Calculated properties

Formula	Symmetry	Case	Theory	Remark	Result
SrPtZn	P-6m2	(11-20) surface, 8.6 Å film	PBEsol	-	work function Φ 3.3 eV
Hf3ZrN2	P-3m1, trigonal	-	vdW-DF-C09	-	density of states within about 0.4 eV of the Fermi energy 0.678 states/eV per atom
Mg4AuSn	R-3m, rhombohedral	Ga_Mg (10-fold site), on 1 of 16 sublattice sites	vdW-DF-cx	-	density of states within about 0.4 eV of the Fermi energy 0.369 states/eV per atom
ZrMoS4	P-3m1	neutral S interstitial, 48-atom cell	r²SCAN+rVV10	doubtful: the cells may differ in a second way, such as a distortion that only some of them made, so their differences needn't come from the stated change	maximum host-atom displacement 1.158 Å